When Al2AgCuCo4 (space group Cmmm) is calculated with WC, the near-Fermi-level density of states (DOS, window half-width ≈ 0.2 eV) is 1.346 states/eV per atom, the degree of spin polarisation around EF is -75.48 % and the maximum atom-resolved spin moment is 1.065 Bohr magnetons.